First-principles data

At the PBE level, intermetallic Ni$_{12}$LiAl$_3$ [P4/mmm] shows a ΔH$_f$ of -0.3 eV/atom.

According to PET-OMat-S (machine-learned potential), the indium gallium aluminum nitride In$_2$GaAlN$_4$ [Cm] (+0.75% uniaxial strain along [100]) has an average volume per atom of 14 Å³ per atom.

At the PET-OMat-S (machine-learned potential) level, S1 Se4 Te1 Zn6 [P3m1] (remark: without LO-TO splitting) shows a highest optical phonon frequency at Γ of 299 cm⁻¹.

At the PBE level, BaSrRu2O6 [P4/mmm] (+2% uniaxial strain along [110]) shows a cell parameter a of 4.032 angstrom, a cell parameter along the c axis of 7.979 angstrom, a density ρ of 6.697 g cm⁻³, a mean nearest-neighbour (NN) spacing of 2.159 angstrom, a d$_{min}$(O–first shell) of 1.971 angstrom and a longest O–X distance (X = first-shell neighbor) of 2.019 angstrom.